At the G0W0@r2SCAN (with r2SCAN's spin-orbit coupling added) level, hexagonal Rb3Se2Te (P-62m, #189) shows a calculated least direct gap by G0W0 with spin-orbit coupling of 2.98 eV and a calculated excess of the least direct gap over the band gap by G0W0 with spin-orbit coupling of 0.77 eV.
At the G0W0@r2SCAN (with r2SCAN's spin-orbit coupling added) level, orthorhombic GeO8Ti3 (C222, #21) shows a calculated least direct gap by G0W0 with spin-orbit coupling of 4.21 eV and a calculated excess of the least direct gap over the band gap by G0W0 with spin-orbit coupling of 0.03 eV.
According to G0W0@r2SCAN (with r2SCAN's spin-orbit coupling added), orthorhombic magnesium niobate (MgNb2O6) (Pbcn, #60) has a calculated least direct gap by G0W0 with spin-orbit coupling of 5.56 eV and a calculated excess of the least direct gap over the band gap by G0W0 with spin-orbit coupling of 0.00 eV.
At the G0W0@r2SCAN (with r2SCAN's spin-orbit coupling added) level, tetragonal Cd2Hg2Te5Zn (I-4m2, #119) shows a calculated least direct gap by G0W0 with spin-orbit coupling of 0.65 eV and a calculated excess of the least direct gap over the band gap by G0W0 with spin-orbit coupling of 0.00 eV.